Calculations on Sn₄Au₄LaSr (P4mm) with PET-OMat-S (machine-learned potential) yield an energy of formation of -0.6 eV per atom.
Calculations on Tl₃PoF (Pm3̄m) with mBEEF yield an energy of formation of -0.8 eV per atom.
Calculations on Ga₂Ni₃Sc (P6₃/mmc) (-3% uniaxial strain parallel to [0001]) with HISS+SOC yield a density of states within about 0.4 eV of the Fermi level of 0.301 states/eV per atom.
Calculations on VCoO₄ (Cmmm) with MS2 yield a density of states within about 0.2 eV of the Fermi level of 0.278 states/eV per atom.
Calculations on C₂N₂O₆S₂ (C2/c) with TASK (remark: doubtful) yield a mean electron mass of 6.31 electron masses.
Calculations on RhIrRu₄Si₂ (P4̄m2) with PET-OMat-S (machine-learned potential) yield an energy of formation of 0.0 eV per atom.
With DFT-r2SCAN, we obtain for Pd₇Nb₆ (R3̄m) a volume of 16 Å³ per atom.
Calculations on Pd₇Ti (P6̄m2) with PET-OMat-S (machine-learned potential) (remark: without LO-TO splitting) yield a top optical phonon of 213 cm⁻¹.
With DFT-r2SCAN, we obtain for AuFe₄Ti₅ (P4/mmm) an energy of formation of -0.2 eV per atom.
With DFT-r2SCAN, we obtain for CuSiPS (R3m) (keeping the CuSiAsS lattice) a mean distance to the nearest neighbour of 2.193 Å and a mean distance from the P site to its 4 nearest neighbours of 2.347 Å.
Calculations on Ni₅PdIr (Imm2) with DFT-PBEsol yield a density of states within about 0.2 eV of the Fermi level of 1.667 states/eV per atom, a spin polarisation near the Fermi level of -46.60 % and a largest spin moment on one atom of 0.683 μB.
Calculations on TiSn₂HfS₈ (C2/m) (+3.6% equibiaxial strain in (001)) with DFT-r2SCAN yield a calculated smallest direct gap of 0.169 eV.
With DFT-PBEsol, we obtain for Hf7AlN2 (Fm-3m) an energy of formation of -0.8 eV per atom.
Calculations on Au2AgSb (P4/mmm) (on the lattice of Pd2AgSb) with DFT-HSE06 yield a density of states within about 0.2 eV of the Fermi level of 0.224 states/eV per atom, a mean Fermi velocity of 12.50 10⁵ m/s, an elastic constant C11 of 237.3 GPa, an elastic constant C12 of 141.1 GPa, an elastic constant C13 of 209.7 GPa and an elastic constant C33 of 206.0 GPa.
With DFT (LDA), we obtain for RhIrMn₃Se₈ (Cm) (at 4 gigapascals) (remark: not the ground state) a density of states within about 0.4 eV of the Fermi level of 0.708 states/eV per atom, a spin polarisation near the Fermi level of -0.25 % and a largest spin moment on one atom of 2.827 μB.
With optB88-vdW, we obtain for GaTlHf₄N₂ (P6̄m2) a calculated band gap of 0.0 eV.